1. Sr2FeWO6 (P-1): r2SCAN+U electrons per atom (filled shells, Fe 3d) 6.1, band centre from the valence band top (filled shells, Fe 3d) -3.50 eV, electrons per atom (filled shells, W 5d) 3.0, band centre from the valence band top (filled shells, W 5d) -6.01 eV, electrons per atom (filled shells, O 2p) 5.1, band centre from the valence band top (filled shells, O 2p) -4.04 eV
2. InZr3B (Pm-3m): r2SCAN field gradient Vzz (Zr) -24.9 ×10²¹ V/m², field gradient's asymmetry (Zr) 0.00, quadrupole coupling size (Zr) 106 MHz, highest NQR line (Zr) 31.8 MHz, field gradient Vzz (In) 0.00 ×10²¹ V/m², field gradient Vzz (B) 0.00 ×10²¹ V/m²
3. Al8Ir2Cr (Immm): r2SCAN largest spin moment within a sphere 1.33 μB
4. Au2LaKSb2 (P-3m1): HSE06 theoretical band gap with spin-orbit coupling 0.00 eV
5. InAgPdRh (F-43m): r2SCAN mean Bader charge (Rh) -0.40 e, mean Bader charge (Pd) -0.35 e, mean Bader charge (Ag) 0.02 e, mean Bader charge (In) 0.72 e
6. Na5KBr6 (C2/m): r2SCAN+rVV10 shifted to the HSE06 gap onset of direct absorption at 1 per μm 5.46 eV, theoretical onset above band gap 0.03 eV, onset of direct absorption at 10 per μm 6.20 eV, direct absorption at 589 nm 0.00 per μm, efficiency of an ideal solar cell 0.5 μm thick by direct absorption 0.0 %
7. LiPdIn2 (Fm-3m): r2SCAN states at the Fermi level 0.25 per eV per atom
8. Ga4Cu3PdSr2 (P-4m2): r2SCAN states at the Fermi level per eV per atom of its element (Sr 4d) 0.53, states at the Fermi level per eV per atom of its element (Pd 4d) 0.25, states at the Fermi level per eV per atom of its element (Cu 3d) 0.12, states at the Fermi level per eV per atom of its element (Ga 4s) 0.051, states at the Fermi level per eV per atom of its element (Ga 4p) 0.64
9. Al6Rh (Cmcm): r2SCAN mean Bader charge (Rh) -4.82 e, mean Bader charge (Al) 0.80 e
10. Cr2BiNa3S6 (C2/m): r2SCAN energy above hull 53 meV/atom, cohesive energy 3.60 eV/atom, density 3.99 g/cm³, formation energy with spin-orbit coupling -1.055 eV/atom
11. PaIn2MnO6 (R3): r2SCAN+U states at the Fermi level 0.37 per eV per atom
12. C12H6MnN2O4 (C2/c): r2SCAN+rVV10 shear modulus 9.7 GPa, Young's modulus 25.3 GPa, Poisson ratio 0.30, density 1.70 g/cm³, hydrostatic bulk modulus 9.6 GPa, universal anisotropy index 11
13. CsMgI3 (P63/mmc): r2SCAN+rVV10 shifted to the HSE06 gap onset of direct absorption at 1 per μm 4.74 eV, theoretical onset above band gap 0.69 eV, onset of direct absorption at 10 per μm 5.57 eV, direct absorption at 589 nm 0.00 per μm, efficiency of an ideal solar cell 0.5 μm thick by direct absorption 0.0 %
14. RhRuNi (Imm2): r2SCAN colour CIELAB (L*) 91, colour CIELAB (a*) 0.00, colour CIELAB (b*) 2, colour CIELAB (C*) 2
15. InSrRb2Sb2 (Ibam): r2SCAN+rVV10 wavelength (dip in reflectance) 530 nm, reflectance (dip in reflectance) 28 %
16. AuPdBa2P2 (P-6m2): r2SCAN+rVV10 colour CIELAB (L*) 68, colour CIELAB (a*) -6, colour CIELAB (b*) 9, colour CIELAB (C*) 11